DFT results

HSE06 on r2SCAN geometries run on InGaZnO4 in the amorphous phase, In atom (bonded to 5 O; 3.49 Å from the defect) at interstitial H (charge +1; as a hydroxyl; nearest metals Ga at 2.3 Å, In at 2.7 Å, In at 2.8 Å, Ga at 2.8 Å and In at 3.0 Å) (remark: such values missed their lab check, which had only other elements; a learned potential made the glass) finished: quadrupole coupling C_Q of ¹¹⁵In = -278 MHz
r2SCAN+rVV10 run on hydroxylated α-cristobalite SiO2(101) (4.9 OH/nm², single silanols), etch step (*CH2)SiF2(CH3) + HF(g) + NH3(g) → *CH3 + NH3(g) + SiF3(CH3)(g) (HF breaking the last Si-C back bond, with NH3 as the proton's relay), 1.63 nm² surface cell finished: highest occupied level of the slab (before the step, relative to vacuum) = -8.05 eV, lowest unoccupied level of the slab (before the step, relative to vacuum) = -1.51 eV, highest occupied level of the slab (after the step, with any gaseous product gone, relative to vacuum) = -7.99 eV, lowest unoccupied level of the slab (after the step, with any gaseous product gone, relative to vacuum) = -1.36 eV